DFT results

DFT-PBEsol predicts that the (11-20) surface of PtCuSn2 (P-3m1) (6.2 Å film) has a surface energy of 1.13 J/m².